First-principles data

polar o-phase (Pca21) Hf0.5Zr0.5O2 (100) film with 8 layers of metal ions and vacuum on both sides, P ∥ c, alternating Hf/Zr planes, unpassivated
functional: r2SCAN+rVV10
remark: this method missed its lab check
(d_7,8 − d_bulk)/d_bulk for cation planes numbered from the +P face: 1.5 %

polar o-phase (Pca21) ZrO2 (001) film with 12 layers of metal ions and vacuum on both sides, 1 O²⁻ relocated to the positive face from the negative face for every 53 Å², 1 by 2 surface cell, polar direction parallel to c
functional: r2SCAN+rVV10
remark: not checked against measurements
(d_7,8 − d_bulk)/d_bulk for cation planes numbered from the +P face: -0.1 %
(d_8,9 − d_bulk)/d_bulk for cation planes numbered from the +P face: -0.1 %
(d_9,10 − d_bulk)/d_bulk for cation planes numbered from the +P face: -0.1 %
(d_10,11 − d_bulk)/d_bulk for cation planes numbered from the +P face: 0.6 %
(d_11,12 − d_bulk)/d_bulk for cation planes numbered from the +P face: 1.1 %